DFT results

Within r²SCAN+rVV10 with HSE06 band edges, R-3c Ga2O3(01-12)/Cmcm Ta3N5(110) is found to have a valence band step from Ta3N5 to Ga2O3 of -2.19 eV and a conduction band step from Ta3N5 to Ga2O3 of 0.205 eV.
Cmcm Sr3Sn2O7(100) on I4/mmm Ba2SnO4(001) was studied in r²SCAN+rVV10, where its work of separation (WoS) equals 1.57 J/m2, its minimum distance across the interface d_min equals 2.50 Å and its interfacial dipole equals 0.496 eV.
I4/mmm In(001) on Fm-3m TaN(100) was studied in r²SCAN+rVV10, where its work of separation (WoS) equals 1.22 J/m2, its minimum distance across the interface d_min equals 2.91 Å and its work function of In minus that of TaN equals 0.961 eV.
P6_3/mmc Nb2GaC(0001) on R3m BaTiO3(11-20) was studied in r²SCAN+rVV10 (remark: this method failed a lab check: work of separation), where its work of separation (WoS) equals 2.16 J/m2.
I4_1/amd Mo2N(101) on P-42_1c Pd4S(100) was studied in r²SCAN+rVV10, where its work of separation (WoS) equals 4.97 J/m2, its minimum distance across the interface d_min equals 2.52 Å and its work function of Mo2N minus that of Pd4S equals -1.31 eV.
Within r²SCAN+rVV10, CaF2(111) covered by Nb(110) is found to have an interfacial spacing d of 2.36 Å.
Within r²SCAN+rVV10, Im-3m Fe(100) on P6_3/mmc MnAs(10-10) is found to have a work of separation (WoS) of 2.27 J/m2, a minimum distance across the interface d_min of 2.39 Å and a work function of Fe minus that of MnAs of -1.05 eV.
the GaAs0.125P0.5625Sb0.3125/Ge interface, coherently strained to (110)-oriented Ge was studied in HSE06 + SOC, where its valence band step from Ge to GaAs0.125P0.5625Sb0.3125 equals -0.390 eV, its theoretical bandgap of GaAs0.125P0.5625Sb0.3125 equals 1.43 eV and its theoretical bandgap of Ge equals 0.716 eV.